DFT results

Compound & Symmetry & Case & Functional & Remark & Defect formation enthalpy ΔH$_f$ [eV] \\
\hline
monoclinic K$_2$PbSeTe & P2$_1$/m, no. 11 & V$_{\mathrm{Pb}}^{0}$, vs. pure elements, 40 atoms/cell & LDA & doubtful: it includes the strain energy of another functional's geometry & 2.8 \\
trigonal La$_3$FeAl$_3$Si$_2$ & P31m, no. 157 & V$_{\mathrm{Al}}^{0}$, vs. pure elements, 27 atoms/cell & HSE06 & doubtful: it includes the strain energy of another functional's geometry & -2.0 \\
trigonal Sr$_2$Cu$_3$Al$_6$ & P31m, no. 157 & Al$_{\mathrm{Cu}}^{0}$, vs. pure elements, 33 atoms/cell & BEEF-vdW & doubtful: it includes the strain energy of another functional's geometry & 0.2 \\
monoclinic Y$_8$C$_4$Bi & C2/m, no. 12 & V$_{\mathrm{C}}^{0}$ (site 1 of 2), vs. pure elements, 26 atoms/cell & PBEsol & - & 1.0 \\
Y8BiTe4Se3 & R-3m & neutral Te-on-Se antisite, 32-atom cell, from the pure elements & PBEsol & - & 0.9 \\
tetragonal TiNbCo$_5$Al & P4/mmm, no. 123 & Nb$_{\mathrm{Ti}}^{0}$, vs. pure elements, 32 atoms/cell & SOGGA11 & doubtful: it includes the strain energy of another functional's geometry & 0.9 \\
hexagonal LuCo$_3$B$_2$ & P6/mmm, no. 191 & V$_{\mathrm{Co}}^{0}$, vs. pure elements, 36 atoms/cell & PBEsol & - & 2.6 \\
monoclinic Hf$_4$TaNb$_3$N$_8$ & Pm, no. 6 & Ta$_{\mathrm{Nb}}^{0}$ (site 3 of 3), vs. pure elements, 32 atoms/cell & PBEsol & - & 0.1 \\
tetragonal ordered GaP$_{0.8}$Sb$_{0.2}$ & I$\bar{4}$, no. 82 & V$_{\mathrm{Ga}}^{0}$ (next to 3 P and 1 Sb), vs. pure elements, 30 atoms/cell & MACE-MPA-0 (machine-learned potential) & - & 2.1 \\
Ba2YHfO6 & Fm-3m & neutral Y-on-Ba antisite, 40-atom cell, from the pure elements & r2SCAN & - & -1.1 \\
tetragonal SrIr$_2$Si$_2$ & I4/mmm, no. 139 & Ir$_{\mathrm{Si}}^{0}$, vs. pure elements, 45 atoms/cell & PBEsol & - & 2.6 \\
rhombohedral ordered GaP$_{0.625}$Sb$_{0.375}$ & R3, no. 146 & V$_{\mathrm{P}}^{0}$ (site 1 of 3), vs. pure elements, 32 atoms/cell & TM & doubtful: it includes the strain energy of another functional's geometry & 1.5 \\
triclinic Ga$_4$Al$_3$AsSb$_6$ & P1, no. 1 & V$_{\mathrm{Ga}}^{0}$ (site 4 of 4), vs. pure elements, 42 atoms/cell & r2SCAN & - & 2.5 \\
HfTi5N4 & P-1 & neutral Ti vacancy (site 3 of 3), 30-atom cell, from the pure elements & PET-OMat-S (machine-learned potential) & - & 3.1 \\
triclinic In$_6$Ga$_2$P$_3$As$_5$ & P1, no. 1 & V$_{\mathrm{As}}^{0}$ (site 2 of 5), vs. pure elements, 32 atoms/cell & optB88-vdW & doubtful: it includes the strain energy of another functional's geometry & 1.8 \\
SrCO3 & Imm2 & neutral O vacancy (4-fold site), 30-atom cell, from the pure elements & N12 & doubtful: it includes the strain energy of another functional's geometry & 4.8 \\
MgZn6Te7 & R3m & neutral Zn vacancy (site 2 of 6), 42-atom cell, from the pure elements & MACE-MPA-0 (machine-learned potential) & - & 2.0 \\
Sr2MgAu4Ge3 & P-4m2 & neutral O interstitial, 30-atom cell, from the pure elements & MACE-MPA-0 (machine-learned potential) & - & -2.7 \\
LuH$_2$Br & - & V$_{\mathrm{H}}^{0}$ (10-fold site) in a sheet, vs. pure elements, 32 atoms/cell & r2SCAN & - & 1.2 \\
WMoSe3Te & P-6m2 & neutral Se-on-W antisite, 48-atom cell, from the pure elements & rVV10 & - & 4.0 \\
Al5BN3As3 & P3m1 & neutral N vacancy (site 1 of 3), 48-atom cell, from the pure elements & HSE06 & doubtful: it includes the strain energy of another functional's geometry & 3.7 \\
triclinic Ag$_4$Al$_7$ & P1, no. 1 & V$_{\mathrm{Ag}}^{0}$ (site 4 of 4), Al-rich limit, 33-atom supercell & r²SCAN+rVV10 & doubtful: it includes the strain energy of another functional's geometry & 0.7 \\
tetragonal V$_2$MoFe & P4/mmm, no. 123 & Mo$_{\mathrm{V}}^{0}$, vs. pure elements, 32 atoms/cell & HSE06 & doubtful: it includes the strain energy of another functional's geometry & 1.0 \\
HfZrIr4Zn2 & P4/mmm & neutral Zr vacancy, 32-atom cell, from the pure elements & r²SCAN+SOC & - & 5.2 \\
Sb$_2$Te$_5$ & - & V$_{\mathrm{Te}}^{0}$ (3-fold site) in a sheet, Sb-rich limit, 35-atom supercell & PBEsol & - & 0.8 \\
CaCu6As2 & P4/mmm & neutral Cu vacancy (14-fold site), 36-atom cell, from the pure elements & MACE-MPA-0 (machine-learned potential) & - & 0.9 \\
monoclinic Hf$_6$FeNi & C2/m, no. 12 & H$_{\mathrm{i}}^{0}$, vs. pure elements, 32 atoms/cell & PBEsol & - & -0.7 \\
trigonal Y$_3$PdZn$_3$Si$_2$ & P31m, no. 157 & Zn$_{\mathrm{Si}}^{0}$, vs. pure elements, 27 atoms/cell & MS-PBEl & doubtful: it includes the strain energy of another functional's geometry & 0.9 \\
cubic TaNb$_6$In & Pm$\bar{3}$, no. 200 & Nb$_{\mathrm{Ta}}^{0}$, vs. pure elements, 32 atoms/cell & r²SCAN+D3(BJ)-ATM & doubtful: it includes the strain energy of another functional's geometry & 0.1 \\
cubic Sc$_3$ZnO & Pm$\bar{3}$m, no. 221 & Ar$_{\mathrm{i}}^{0}$, vs. pure elements, 40 atoms/cell & PBEsol & - & 5.9 \\
Ge7SiC4 & P3m1 & neutral C vacancy (site 1 of 4), 36-atom cell, from the pure elements & HSE06 & doubtful: it includes the strain energy of another functional's geometry & -3.2 \\
monoclinic ordered Ga$_{0.875}$Al$_{0.125}$As & Cm, no. 8 & V$_{\mathrm{As}}^{0}$ (site 8 of 8), vs. pure elements, 48 atoms/cell & HSE06 & doubtful: it includes the strain energy of another functional's geometry & 3.8 \\